DFT (r2SCAN) gives tetragonal Ni9LaSi4 (I4/mcm, No. 140) a 3p-projected electron count per Si site in the occupied bands of 3.1 and an occupied Si 3p band centre relative to EF of -4.55 eV.
r2SCAN+rVV10 predicts that trigonal TcNaCsCl6 (P-31c, No. 163) has a ΔEf of -1.61 eV per atom.
DFT (r2SCAN) gives tetragonal ZrSc2LaO (P4/mmm, No. 123) a 4d-projected electron count per Zr site in the occupied bands of 3.0, an occupied Zr 4d band centre relative to EF of -0.77 eV, a 2p-projected electron count per O site in the occupied bands of 4.9 and an occupied O 2p band centre relative to EF of -5.68 eV.
DFT (r2SCAN) gives Dy4B6O15 (C2/c) a 5d-projected electron count per Dy site in the occupied bands of 1.1, an occupied Dy 5d band center relative to the valence band maximum of -2.73 eV, a 2p-projected electron count per B site in the occupied bands of 1.0, an occupied B 2p band center relative to the valence band maximum of -5.20 eV, a 2p-projected electron count per O site in the occupied bands of 4.9 and an occupied O 2p band center relative to the valence band maximum of -2.71 eV.
DFT (r2SCAN) predicts that monoclinic RhAgS2 (P21/m, No. 11) has a 4d-projected electron count per Ag site in the occupied bands of 9.8, an occupied Ag 4d band center relative to the valence band maximum of -3.75 eV, a 4d-projected electron count per Rh site in the occupied bands of 7.8, an occupied Rh 4d band center relative to the valence band maximum of -2.42 eV, a 3p-projected electron count per S site in the occupied bands of 4.5 and an occupied S 3p band center relative to the valence band maximum of -3.55 eV.
DFT (r2SCAN) predicts that tetragonal Al4Ni3Co (P4/mmm, No. 123) has an absorption cross section per unit volume of a small sphere in water from 400 to 700 nm of 20 μm²/μm³ and an absorption cross section per unit volume of a small sphere in water from 700 to 1350 nm of 8.9 μm²/μm³.
DFT (r2SCAN) predicts that SmPd2Si2 (I4/mmm) has a C11 of 216 GPa, a C12 of 71.7 GPa, a C13 of 115 GPa, a C33 of 225 GPa, a C44 of 74.6 GPa and a C66 of 49.2 GPa.
DFT (r2SCAN) predicts that tetragonal GaPt2MgLa (I-4m2, No. 119) has a width of the energy range where the principal components of Re ε differ in sign of 0.00 eV and an average imaginary part of the interband relative permittivity (800–2500 nm) of 44.
DFT (r2SCAN) gives hexagonal PdNiLa (P-6m2, No. 187) a N_5d(EF) of La in states/(eV·La atom) of 0.66, a N_4f(EF) of La in states/(eV·La atom) of 0.055, a N_3d(EF) of Ni in states/(eV·Ni atom) of 1.27 and a N_4d(EF) of Pd in states/(eV·Pd atom) of 0.48.
r2SCAN+rVV10 predicts that tetragonal NaRbS (P4/nmm, No. 129) has a Pugh ratio (K/G) of 2.01, a longitudinal sound velocity vL of 3.91 km s⁻¹, a transverse sound velocity of 2.14 km s⁻¹, an average sound speed v_avg of 2.39 km s⁻¹, a Debye temperature TD of 236 K and a κph,min of 0.50 W/(m K).
r2SCAN + SOC predicts that Ca3Ce2ZrP6 (C2/m) has a r²SCAN bandgap including SOC of 0.58 eV.
DFT (r2SCAN) gives trigonal Zn3Ag2Mg4 (P-3m1, No. 164) a nearest-neighbour Zn–Zn distance of 2.68 angstrom, a shortest Ag–Zn bond length of 2.69 angstrom, a shortest Mg–Ag bond length of 2.79 angstrom and a shortest Mg–Zn bond length of 2.81 angstrom.